When the etch step (*Ge)GeCl3 → *GeCl + GeCl2(g) (GeCl2 leaving; once the site has reacted with 2 HCl) on Cl-terminated Ge(111) with one Cl per top-layer Ge atom (1.25 nm² cell) is calculated with r2SCAN+rVV10 (remark: includes the strain of a crowded layer; its electronic state is in doubt), the zero-point correction to the activation barrier is -0.03 eV. When a Si atom (bonded to O and 3 C) of intact adsorbed SiMe3(OH) on bare Ru(0001) surface (coverage 0.99 per nm²) is calculated with r2SCAN ΔSCF on r2SCAN+rVV10 geometries (remark: its lab check passed, but had no case like this; the hole is probably overscreened in this small cell), the core-level Si 2p3/2 binding energy (from the Fermi level, calibrated to one measured line) is 101.25 eV. We ran rev-vdW-DF2 on an adlayer of C2H5 on Al-terminated Al3Ta(110) (1.4 nm² cell) (remark: not checked against measurements; may be far too high, as forms that rebuild the surface were set aside) and found that its mean formation energy per adsorbate (8.6 per nm², against CH4(g) and H2(g)) is 1.67 eV. When NaCl-type GaN with 8.33% Ca and 8.33% Hf substitution on the cation sublattice (stress-free, one quasi-random Ga40Ca4Hf4N48 cell) is calculated with HSE06 on r2SCAN+rVV10 geometries (remark: the same calculation in r2SCAN+rVV10 missed its lab check), the energy relative to the wurtzite phase is 663.3 meV per formula unit. We ran HSE on Zr on La's site next to a vacancy of La in hexagonal La2O3 (P-3m1) (in the lowest form on its migration path) (remark: a rival form or path lies close; not checked against measurements) and found that its relaxation volume (charge -2, Fermi level at the valence band top) is 0.3 Å³ and its relaxation volume (charge -2, Fermi level at the conduction band bottom) is -1.4 Å³. We ran transition-state theory on rev-vdW-DF2//r2SCAN+rVV10 on HfCl4 adsorbed on a full inhibitor layer of hexafluoroacetylacetone (enol) (bound by Hhfac + NH2* → C5HO2F6* + NH3; 1.7 per nm²) on a-Si3N4 with 4.3 NH2/nm² and 4.3 NH/nm² (1.16 nm² cell) (remark: not checked against measurements; one patch of a glass that a learned potential made; the slab has a lower form; with estimated vibrations) and found that its log10 of the rate constant of molecular desorption in s⁻¹ (150 °C) is 12.2. When a Ga atom (bonded to 5 O at 1.86 to 2.05 Å) in amorphous InGaO_x (In/Ga = 1/1) (defect-free, quenched sample 3) is calculated with LAK on r2SCAN geometries (remark: such values missed their lab check; a learned potential made the glass), the quadrupole coupling C_Q of ⁷¹Ga is -18.4 MHz. We ran scalar-relativistic r2SCAN on an isolated pair of neutral Ag and Ba atoms (lowest electronic state found, spin-unrestricted) and found that its net number of unpaired spins (0.35 Å apart) is 1, its net number of unpaired spins (0.4 Å apart) is 1, its net number of unpaired spins (0.45 Å apart) is 1, its net number of unpaired spins (0.5 Å apart) is 3, its net number of unpaired spins (0.7 Å apart) is 3 and its net number of unpaired spins (0.8 Å apart) is 3. We ran ωB97M-V//ωB97X-D3(BJ) on the gas-phase dissociation Rh(hfac)(CO)⁻ → Rh(hfac)⁻ + CO (hfac: hexafluoroacetylacetonato) (remark: not checked against measurements; spin-contaminated) and found that its dissociation energy at 0 K is 2.60 eV. When tricarbonyl(2,3-dimethylbutadiene)ruthenium adsorbed on a full inhibitor layer of acetic acid (bound by AcOH + OH* → C2H3O2* + H2O; 3.4 per nm²) on amorphous SiO2 with 4.1 OH/nm² (1.45 nm² cell, gas at 10 Pa) is calculated with transition-state theory on rev-vdW-DF2//r2SCAN+rVV10 (remark: not checked against measurements; one patch of a glass that a learned potential made; the slab has a lower form; with estimated vibrations), the log10 of the equilibrium fractional coverage by the intact molecule, ignoring reactions (250 °C) is -9.2. When aluminum as a solute on the (111) face of copper (Fm-3m) (unreconstructed, with the A step (close-packed, with a square microfacet), on the vicinal (557) surface with terraces 12.4 Å wide, one Al per 7.6 Å of step, with Al in place of a step-edge Cu atom) is calculated with GGA-PBEsol, the height above the unrelaxed step edge is -0.07 Å, the offset from the unrelaxed step edge towards the lower terrace is -0.08 Å and the shortest Al-Cu distance is 2.51 Å. We ran r2SCAN on HSE06 geometries on a vacancy of Al in wurtzite AlN (P63mc) (charge -2, spin 1/2, about Cs symmetry, nucleus: N with 3 Al at 1.79 to 1.80 Å, 3.48 Å from the atom with the most spin, mean of 2 alike) (remark: in a test radical the isotropic part was over 25% off the all-electron value) and found that its isotropic ¹⁴N hyperfine coupling a is 4.00 MHz and its axial ¹⁴N hyperfine coupling b (A∥ = a + 2b) is 2.62 MHz. We ran GGA-PBEsol on randomly distributed Cu vacancies in copper dialuminide (I4/mcm) (2.9 per 100 lattice sites, or 9% of the Cu sites) and found that its root-mean-square displacement of the atoms from their lattice sites is 0.05 Å and its largest principal strain against the perfect crystal at equal volume (in any cell, uncertain by up to 2 points) is 0.9 %. When the gas-phase reaction NbI5 → NbI4 + I is calculated with a collision-limit estimate on ωB97M(2)//PBE0-D3(BJ) with Lindemann falloff (remark: not checked against measurements), the log10 of an upper bound on the rate constant in s⁻¹ (300 °C, in 100 Pa of N2) is 2.4. When a Si atom (bonded to 3 Cl and Si, and to O of the surface) of intact adsorbed Si2Cl6 on clean surface of InGaZnO4 in the amorphous phase (coverage 0.86 per nm²) is calculated with r2SCAN on r2SCAN+rVV10 geometries (remark: one small patch, and a learned potential made the glass; at best metastable, as a reacted form is lower), the Bader charge of Si (ground state) is 2.77 e, the Bader charge of Si (with the core hole, counting its charge) is 1.96 e and the adsorbate's gain of Bader electrons with the core hole (which overstates the charge transfer) is 0.27. When the gas-phase dissociative ionization e⁻ + SiH2(NsBu2) → SiH(NsBu2) + H⁺ + 2 e⁻ is calculated with ωB97M-V//ωB97X-D3(BJ) (remark: not checked against measurements), the thermochemical threshold energy at 0 K is 15.49 eV. When the reaction AsH3(g) → AsH2* + H* (dissociative adsorption; AsH2 goes to the Al atom and H to the As atom) at two bonded surface atoms (bare Al and bare As) on clean AlAs(110) (1.36 nm² cell) is calculated with rev-vdW-DF2//r2SCAN+rVV10 (remark: r2SCAN+rVV10 missed its lab check on barriers; a higher saddle may lie on the way), the activation barrier (from the adsorbed state) is 0.99 eV, the transition-state energy (relative to the separated reactants) is 0.32 eV and the reverse barrier is 0.53 eV. When CH2CHCHCH2 adsorbed on the Si-terminated C54 TiSi2(111) surface is calculated with RPBE//rev-vdW-DF2 (remark: the same calculation in rev-vdW-DF2 missed its lab check), the adsorption energy (negative if bound) is -0.40 eV and the formation energy (against CH4(g) and H2(g)) is 4.66 eV. We ran CCSD(T)//ωB97X-D3(BJ) on the gas-phase ion-pair formation e⁻ + dmp → (CH3)2NCH2CH2⁺ (rearranged) + CH2⁻ + e⁻ (parent molecule: 3-dimethylaminopropyl radical) (remark: not checked against measurements) and found that its thermochemical threshold energy at 0 K is 8.22 eV. We ran r2SCAN (VASP) on Pb on Au's site at the intrinsic stacking fault on (111) in Au (Fm-3m) and found that its relaxation volume (far from the fault) is 10.1 Å³. We ran transition-state theory on r2SCAN+rVV10 on the reaction [C2H5S2]* + MoO2Cl2 → Cl* + [C2H5S2]MoO2Cl at a full inhibitor layer of 1,2-ethanedithiol (bound by ethanedithiol + OH* → C2H5S2* + H2O; 2.7 per nm²), less one molecule per cell, on amorphous Al2O3 with 7.2 OH/nm² (1.11 nm² cell, gas at 10 Pa) (remark: not checked against measurements; one patch of a glass that a learned potential made; the slab has a lower form; with estimated vibrations) and found that its log10 of the net rate per site in s⁻¹, ignoring competing reactions (250 °C) is 3.9, its log10 of the net rate per site in s⁻¹, ignoring competing reactions (400 °C) is 3.0 and its log10 of the net rate per site in s⁻¹, ignoring competing reactions (550 °C) is 2.2. When the aqueous cleavage of the Si-Ge bond of SiH2(OH)-GeH3 (a cluster model of SiGe) by HF2⁻ (3 further explicit waters, etchant at 1 mol/L, associative path) is calculated with r2SCAN-D4/SMD//B3LYP-D4 (remark: this method missed its lab check; the change with temperature is unreliable; ωB97M-V's barriers for Ge and SiGe are far above those from measured etch rates), the log10 of the Eyring rate per bond in s⁻¹ (80 °C, 1 mol/L of etchant) is 4.8. We ran HSE06 (partly with r2SCAN force constants) + T-matrix and Boltzmann transport on a Zr atom occupying a Ga lattice site (Zr_Ga) in corundum-type gallium oxide (charge +1, no free-carrier scattering, 1e20 defects/cm³, averaged over directions) (remark: the same calculation in r2SCAN missed its lab check on dopants that give free carriers; the defect's scattering is probably a little low) and found that its reduction of the lattice thermal conductivity at 300 K is 6.3 % and its added thermal resistivity at 300 K is 4.6 m K/kW. When the reaction OMe* + H* → MeOH (ligand's removal by adsorbed hydrogen; following MeOH → OMe* + H*) on bare Rh(111) (0.99 nm² cell) is calculated with r2SCAN+rVV10 (remark: r2SCAN+rVV10's magnetism here may be an artefact), the zero-point correction to the activation barrier is -0.10 eV and the zero-point correction to the reaction energy (to the separated products) is 0.09 eV. We ran ωB97M-V//ωB97X-D3(BJ) on gaseous C4H7O (SMILES [CH]1CCCO1) (remark: not checked against measurements) and found that its adiabatic ionization energy is 6.13 eV. We ran RPBE on the Ti vacancy on Al/Ti-terminated D022 Al3Ti(112) (ideal cut) (remark: the same calculation in r2SCAN missed its lab check on pure metals' adatoms; uses lower magnetic states in which it wasn't relaxed; this ideal face wouldn't be stable in equilibrium) and found that its migration barrier (along [11-1]) is 3.86 eV. We ran RPBE on r2SCAN geometries on the Si interstitial (Si_i) in tantalum (Im-3m) (remark: not checked against measurements) and found that its solution energy (against bulk Si) is 2.24 eV. When the reaction Ru(cymene)(chd) → Ru(cymene)* + chd (Ru(cymene)(chd) = (1,3-cyclohexadiene)(p-cymene)ruthenium) on amorphous TiO2 with 4.1 OH/nm² (1.46 nm² cell, gas at 10 Pa) is calculated with transition-state theory on rev-vdW-DF2//r2SCAN+rVV10 (remark: this method missed its lab check on sticking probabilities; a higher saddle may lie on the way; a lower path may exist; a spin crossing wasn't calculated; one patch of a glass that a learned potential made; the saddle covers only part of the step; with estimated vibrations), the log10 of the net rate per site in s⁻¹, ignoring competing reactions (150 °C) is -12.7, the log10 of the net rate per site in s⁻¹, ignoring competing reactions (250 °C) is -10.7, the log10 of the net rate per site in s⁻¹, ignoring competing reactions (350 °C) is -9.4 and the log10 of the net rate per site in s⁻¹, ignoring competing reactions (450 °C) is -8.4. We ran transition-state theory on rev-vdW-DF2//r2SCAN+rVV10 on the reaction SiH2* → Si* + H2(g) (elimination from an adsorbed fragment; the group's H leaves with one of its own H atoms) bridging neighbouring atoms of two dimers in one row (Ge and Ge) on otherwise H-passivated Si(001)-2×1 surface with Ge as the topmost atomic layer (2.36 nm² cell) (remark: not checked against measurements) and found that its log10 of the rate constant of crossing the barrier in s⁻¹ (400 °C) is 0.3, its log10 of the rate constant of crossing the barrier in s⁻¹ (600 °C) is 3.4, its log10 of the rate constant of crossing the barrier in s⁻¹ (800 °C) is 5.3 and its log10 of the rate constant of crossing the barrier in s⁻¹ (1000 °C) is 6.7. When the gas-phase reaction Al(C2H5)2(EtCp) → Al(C2H5)2 + EtCp is calculated with a collision-limit estimate on CCSD(T)//PBE0-D3(BJ) with Lindemann falloff (remark: not checked against measurements), the log10 of an upper bound on the rate constant in s⁻¹ (300 °C, in 100 Pa of N2) is -9.5. We ran r2SCAN on r2SCAN+rVV10 geometries on a C atom (bonded to 3 H and C) of gaseous ethylbenzene (PhEt) (isolated molecule) and found that its Bader charge of C (ground state) is 0.06 e and its Bader charge of C (with the core hole, counting its charge) is -1.10 e. We ran r2SCAN+rVV10 on Pd5 cluster adsorbed on clean GaN(10-10) (unreacted with the surface) (remark: this method missed its lab check) and found that its energy of the heaped or upright form less the flat-lying form is -0.02 eV.